1. α-cristobalite SiO2 (101) bearing 2.4 Me3SiO groups/nm² and 2.4 OH/nm², reaction O-H* + WF6 → O-WF5* + HF (first ligand exchange), cell area 1.63 nm²: r2SCAN+rVV10 H-F distance at the transition state (a bond that the reaction forms) 1.09 Å, W-O distance at the transition state (a bond that the reaction forms) 2.04 Å, O-H distance at the transition state (a bond that the reaction breaks) 1.29 Å, W-F distance at the transition state (a bond that the reaction breaks) 2.18 Å, lower bound on the transition state's imaginary frequency 436 cm-1